- α-Al2O3 (R-3c), C on Al's site next to C on O's site, charge -3: r²SCAN (remark: such values missed their lab check, which had only other elements) initial-state shift in Al 2p core-electron binding energy (ΔCEBE) from its perfect-crystal value, for a single atom 3.4 Å from the defect center -1.36 eV
- AlN, B on the Al site, charge state 0: r²SCAN (remark: such values missed their lab check, which had only other elements) mean initial-state Al 2p binding energy shift of 8 atoms at 3.0 Å from the defect centre, relative to the pristine crystal 0.04 eV, mean initial-state Al 2p binding energy shift of 4 atoms at 3.1 Å from the defect centre, relative to the pristine crystal 0.08 eV, initial-state shift in Al 2p core-electron binding energy (ΔCEBE) from its perfect-crystal value, for a single atom 5.0 Å from the defect center -0.11 eV